Relaxed structures from a DFT study of these cases:
- perovskite CaTiO3 with 3 Hf for Ti in 8 formula units; one quasi-random cell, stress-free
- perovskite CaHfO3; stress-free

They can include metastable forms, forms that only their symmetry keeps from distorting, and reference structures, such as a clean host or a free molecule. Many lattices were held, and may come from another functional. Learned potentials proposed many of the starting structures, and made any amorphous part.

A crystal, started in the perovskite structure (8 Ca, 3 Hf, 24 O and 5 Ti atoms), relaxed in PBEsol with the lattice free:
40
Lattice="7.7567 -0.0128 -0.1041 -0.0128 7.7346 0.0079 -0.104 0.0079 7.7534" pbc="T T T"
O 2.305 5.437 0.001
Ca 7.585 7.694 -0.027
Ca 3.702 7.678 0.116
O 0.001 2.418 1.547
O 1.647 7.646 1.479
O 5.204 3.861 1.609
O 0.063 5.346 1.629
Ti 1.963 5.748 1.836
Hf 1.942 1.911 1.933
Hf 5.818 1.923 1.872
Hf 5.82 5.789 1.867
O 6.432 7.725 2.132
O 3.818 6.21 2.244
O 3.882 1.412 2.3
O 2.239 3.909 2.412
Ca 0.182 3.903 3.714
Ca 4.096 3.885 3.788
O 1.496 1.597 3.932
O 6.118 2.373 3.882
O 6.109 5.423 3.888
O 1.571 6.102 3.92
Ca 3.628 7.658 4.052
Ca 7.634 7.669 4.096
O 5.6 0.02 5.304
O 3.787 2.217 5.417
O 3.804 5.53 5.474
O 1.55 3.876 5.589
Ti 5.818 1.848 5.737
Ti 1.917 5.749 5.722
Ti 1.955 1.895 5.785
Ti 5.829 5.73 5.787
O 2.187 7.733 6.032
O -0.083 1.667 6.181
O 5.926 3.898 6.184
O -0.063 6.076 6.167
Ca 3.908 3.833 7.392
Ca 0.174 3.874 7.53
O 5.356 1.555 7.608
O 5.422 6.228 7.622
O 2.226 2.251 7.675
